compound & symmetry & method & remark & energy of mixing from Pt4Tl2P3I3 and Pt4Al2P3I3 in the P3m1 structure [meV/atom] \\
\hline
TlAlPt$_{4}$P$_{3}$I$_{3}$ & #156 & GGA-PBEsol & doubtful: the cell and its end members may not have kept one structure & 33.36 \\